{"formula": "gas-phase addition of NH3 to Ta((CH3)3CN)(N(CH3)2)3 to give Ta((CH3)3CNH)(N(CH3)2)3(NH2) (with NH3 as the second reactant)", "xc": "PW6B95-D3(BJ)//ωB97X-D3(BJ)", "remark": "not checked against measurements", "enthalpic barrier at 298 K from infinitely separated reactants along the singlet reaction path [kJ mol⁻¹]": 59.7}
{"formula": "SiCl2CH3 adsorbate on Mo(110)", "xc": "RPBE//rev-vdW-DF2", "remark": "the same calculation in rev-vdW-DF2 missed its lab check; some starts fell apart, so it may be short-lived", "E_form using CH4, SiH4, HCl and H2 gases as references [eV]": -2.16}
{"formula": "orthorhombic LuRhGe", "sg": "No. 62", "case": "structure optimized with r2SCAN, axes chosen so that c > a > b", "xc": "HSE06 hybrid DFT", "ballistic conductance per unit area across the (001) plane [×10¹⁵ S/m²]": 0.237, "ballistic conductance per unit area across the (100) plane [×10¹⁵ S/m²]": 0.233, "ballistic conductance per unit area across the (010) plane [×10¹⁵ S/m²]": 0.324, "ballistic conductance per unit area across the (110) plane [×10¹⁵ S/m²]": 0.301, "ballistic conductance per unit area across the (101) plane [×10¹⁵ S/m²]": 0.254, "ballistic conductance per unit area across the (011) plane [×10¹⁵ S/m²]": 0.320}
{"formula": "Cu/Cu(111), single adatom at a B-type step with alternating Cu and W edge atoms", "xc": "transition-state theory on PBEsol", "remark": "the same calculation in r2SCAN+rVV10 missed its lab check on barriers; the added element's arrangement is assumed; the prefactor is assumed, and may be tenfold off; only a scale, as the barrier is under 3 kT", "per-path rate constant for interlayer exchange down the step at 25 °C [s⁻¹]": 1.3e+12, "per-path rate constant for interlayer exchange down the step at 100 °C [s⁻¹]": 1.4e+12, "per-path rate constant for interlayer exchange down the step at 250 °C [s⁻¹]": 1.5e+12, "per-path rate constant for interlayer exchange down the step at 400 °C [s⁻¹]": 1.6e+12}
{"formula": "amorphous InGaZnO4", "case": "O atom (bonded to 2 In, 1 Ga and 1 Zn; 2.74 Å from the defect) at interstitial H (charge +1; as a hydroxyl; nearest metals Ga at 2.5 Å, In at 2.7 Å, In at 2.8 Å, Ga at 3.1 Å and In at 3.1 Å)", "xc": "r2SCAN meta-GGA", "remark": "not checked against measurements; a learned potential made the glass; without the cell's charged background, about 0.2 eV higher per unit of positive charge; with the core hole its sign may differ", "initial-state O 1s binding energy relative to the average for oxygen in the defect-free film [eV]": -0.31, "ΔE_B(O 1s, initial state) with respect to the same site in the defect-free cell [eV]": 0.02}
{"formula": "the aqueous oxidation of the Si-Ge bond of Si(OSiH3)2(GeH3)-GeH3 (a cluster model of SiGe under its native oxide) by HO2⁻", "case": "3 further explicit waters, etchant at 1 mol/L, multistep oxidation", "xc": "ωB97M-V/SMD//B3LYP-D4", "remark": "this method missed its lab check", "Gibbs free energy of association of the separated reactants into the reactant complex at 25 °C [kJ mol⁻¹]": 23.8, "Gibbs free energy change for forming the intermediate adduct from the separated reactants at 25 °C [kJ mol⁻¹]": -6.9, "Gibbs free energy of TS2 (Ge–O bond formation, Si–Ge and O–O bond cleavage) relative to the separated reactants at 25 °C [kJ mol⁻¹]": 10.1, "relative Gibbs energy of the post-reaction complex (25 °C, separated reactants as zero) [kJ mol⁻¹]": -474.6}
{"formula": "reaction Ti(N(CH3)2)2(CH3)Cl* → Ti(N(CH3)2)2Cl* + CH3* on Al-terminated Al3Ti(110)", "xc": "harmonic transition-state theory on optB88-vdW//rev-vdW-DF2", "remark": "the same calculation in rev-vdW-DF2 missed its lab check on barriers", "log10 of the forward rate coefficient in s⁻¹ at 200 °C": 8.6, "log10 of the forward rate coefficient in s⁻¹ at 300 °C": 9.5, "log10 of the forward rate coefficient in s⁻¹ at 400 °C": 10.1, "log10 k_b (s⁻¹ per site, unit coverages) at 300 °C": 5.3}
{"formula": "cubic YMgCu4", "sg": "No. 216", "case": "r2SCAN-relaxed structure", "xc": "HSE06 + Boltzmann transport with a constant relaxation time", "remark": "the same calculation in r2SCAN missed its lab check on Hall coefficients for a constant mean free path", "initial slope dρ_H/dB of the ordinary Hall resistivity at 295 K (negative if electron-like) [×10⁻¹⁰ m³/C]": -1.37}
{"formula": "the reaction SiSiSi* → Si2* + Si* on Ir(211)", "xc": "rev-vdW-DF2", "remark": "this method missed its lab check; an adsorbate's atoms are at most weakly bonded to each other; the barrier may be too low, as DFT didn't follow the whole path", "activation energy (E_a) relative to the adsorbed reactant state [eV]": 0.51}
{"formula": "near-interfacial V_O defect with one F atom added, a-Al2O3 on a-InGaZn4O7", "case": "d_int = 0.2 Å (in a-InGaZn4O7, from interface #2)", "xc": "HSE06 hybrid DFT", "remark": "one site in one model; includes a wider rearrangement of the stack; not checked against measurements", "E_b(F) at constant q = +1 (vs. free F atom, E_b > 0 means bound) [eV]": 6.29, "energy gain on capture of a free F atom (positive if bound), Fermi level at the a-InGaZn4O7 conduction band minimum [eV]": 5.90}
{"formula": "cubic W", "sg": "No. 229", "case": "He hopping between interstitial positions, He partial pressure 1 bar, ideal dilute solution model, compounds not considered", "xc": "r2SCAN+rVV10 + harmonic transition-state theory on rescaled r2SCAN geometries and vibrations", "remark": "not checked against measurements; rough, as the barrier is comparable to kT", "log10 permeability in atoms/(m·s) at 100 °C": -72.9, "log10 permeability in atoms/(m·s) at 400 °C": -33.2, "log10 permeability in atoms/(m·s) at 800 °C": -14.7}
{"formula": "V2N", "sg": "P-31m", "case": "Cu on N's site, the lowest of the inequivalent sites", "xc": "PBEsol on r2SCAN geometries", "remark": "not checked against measurements", "Cu impurity formation energy, referenced to bulk Cu and N2 [eV]": 7.11}